Computed values

Compound  Symmetry  Functional  E_form [eV/atom]
tetragonal CaSnTe₂  P4/nmm, No. 129  HSE06+D3  -1.10